Calculations on the (100) Ru4Ir4Co surface (No. 139) (8.0 Å thick film) with vdW-DF-cx yield a density of states within about 0.2 eV of the Fermi level of 1.384 states/eV per atom, a spin polarisation near the Fermi level of -7.08 % and a largest spin moment on one atom of 0.825 μB.
With r2SCAN meta-GGA, we obtain for the (100) surface of GaSb (I-4m2) (5.5 Å film) (remark: doubtful) a density of states within about 0.2 eV of the Fermi level of 0.360 states/eV per atom.
With DFT (PBEsol), we obtain for the (110) Hf4MnRh3 surface (No. 123) (9.1 Å thick film) a density of states within about 0.2 eV of the Fermi level of 0.694 states/eV per atom.
Calculations on the (001) Rh5Pt2 surface (No. 139) (13.4 Å thick film) with HSE06 hybrid DFT yield a density of states within about 0.2 eV of the Fermi level of 0.870 states/eV per atom.
With DFT (PBEsol), we obtain for the (010) WInO4 surface (No. 65) (10.5 Å thick film) a density of states within about 0.2 eV of the Fermi level of 0.567 states/eV per atom.
Calculations on a (10-10) film of Ta2W9Mo (about 8 Å thick ({211} on the underlying cubic axes)) with HSE12s yield a density of states within about 0.2 eV of the Fermi level of 0.539 states/eV per atom.
Calculations on Ga3BNAs3 (No. 8) with r2SCAN+rVV10 yield a density of states within about 0.2 eV of the Fermi level of 0.057 states/eV per atom.
Calculations on the (10-10) Zr2Ni4InGa surface (No. 164) (7.2 Å thick film) with DFT (PBEsol) yield a density of states within about 0.2 eV of the Fermi level of 0.747 states/eV per atom.
Calculations on Ca2Zn2SiGe (No. 187) with MGGAC yield a density of states within about 0.2 eV of the Fermi level of 0.140 states/eV per atom.
Calculations on the (001) LaIrIn4 surface (No. 51) (22.3 Å thick film) with DFT (PBEsol) yield a density of states within about 0.2 eV of the Fermi level of 0.331 states/eV per atom.
Calculations on Ta8Ru (No. 139) with r2SCAN+SOC yield a density of states within about 0.2 eV of the Fermi level of 0.928 states/eV per atom.
Calculations on the (101) Mg2NbPd3 surface (No. 123) (11.3 Å thick film) with r2SCAN meta-GGA yield a density of states within about 0.2 eV of the Fermi level of 0.554 states/eV per atom.
Calculations on the (10-10) MgSn5 surface (No. 189) (9.8 Å thick film) with rev-vdW-DF2 yield a density of states within about 0.2 eV of the Fermi level of 0.481 states/eV per atom.
With r2SCAN+rVV10, we obtain for Sn2Se3 (No. 164) a density of states within about 0.2 eV of the Fermi level of 0.345 states/eV per atom.
Calculations on the (100) Pt2CuGa surface (No. 139) (7.9 Å thick film) with DFT-LDA yield a density of states within about 0.2 eV of the Fermi level of 0.417 states/eV per atom.
With HISS, we obtain for the (010) surface of Rh6NiAl5 (Cmmm) (18.8 Å film) a density of states within about 0.2 eV of the Fermi level of 0.149 states/eV per atom, a spin polarisation near the Fermi level of -1.40 % and a largest spin moment on one atom of 1.494 μB.
Calculations on the (010) V4Rh surface (No. 12) (6.2 Å thick film) with r2SCAN+SOC yield a density of states within about 0.2 eV of the Fermi level of 1.110 states/eV per atom.
Calculations on the (100) TaB2 surface (No. 141) (7.9 Å thick film) with HISS yield a density of states within about 0.2 eV of the Fermi level of 0.192 states/eV per atom.
With HISS, we obtain for the (0001) VMo6 surface (No. 166) (12.6 Å thick film) a density of states within about 0.2 eV of the Fermi level of 0.626 states/eV per atom.
With MS0, we obtain for FeCoPt (No. 107) a density of states within about 0.2 eV of the Fermi level of 0.560 states/eV per atom, a mean Fermi velocity of 5.062 10⁵ m/s, a spin polarisation near the Fermi level of -44.85 % and a largest spin moment on one atom of 3.006 μB.
Calculations on Ta2Mo2C3 (No. 12) with r2SCAN+SOC yield a density of states within about 0.2 eV of the Fermi level of 0.389 states/eV per atom.
With DFT (PBEsol), we obtain for the (100) RaMnSbF surface (No. 129) (9.0 Å thick film) (remark: not the ground state) a density of states within about 0.2 eV of the Fermi level of 0.522 states/eV per atom, a spin polarisation near the Fermi level of -16.49 % and a largest spin moment on one atom of 3.359 μB.
With DFT (PBEsol), we obtain for the (010) surface of AuAg5Zn6 (Cmmm) (19.7 Å film) a density of states within about 0.2 eV of the Fermi level of 0.260 states/eV per atom.
Calculations on the (100) MgAg8In2 surface (No. 12) (21.5 Å thick film) with OFR2 yield a density of states within about 0.2 eV of the Fermi level of 0.302 states/eV per atom.
With DFT-LDA, we obtain for the (110) Ta2Mo3 surface (No. 123) (9.0 Å thick film) (remark: doubtful) a density of states within about 0.2 eV of the Fermi level of 0.724 states/eV per atom.
Calculations on the (110) surface of ScHfIrCo (F-43m) (6.7 Å film) with BEEF-vdW yield a density of states within about 0.2 eV of the Fermi level of 0.750 states/eV per atom, a spin polarisation near the Fermi level of -7.23 % and a largest spin moment on one atom of 0.501 μB.
Calculations on the (010) Sr3Mg2Al4 surface (No. 12) (7.2 Å thick film) with HSE06 hybrid DFT yield a density of states within about 0.2 eV of the Fermi level of 0.491 states/eV per atom.
Calculations on Mg3AgCu2 (P4/mmm) with HSE06 hybrid DFT yield a density of states within about 0.2 eV of the Fermi level of 0.260 states/eV per atom.
Calculations on an isolated sheet of MgZnBi (No. 12) (1L) with r2SCAN+D3(BJ) yield a density of states within about 0.2 eV of the Fermi level of 0.170 states/eV per atom.
Calculations on the (101) Sc3Zn2In surface (No. 123) (9.5 Å thick film) with DFT (PBEsol) yield a density of states within about 0.2 eV of the Fermi level of 1.071 states/eV per atom.
Calculations on NbW2S3Te3 (No. 8) with TASK yield a density of states within about 0.2 eV of the Fermi level of 0.358 states/eV per atom.
Calculations on the (100) surface of Pd2Si (P4/nmm) (9.3 Å film) with r2SCAN+rVV10 yield a density of states within about 0.2 eV of the Fermi level of 0.266 states/eV per atom.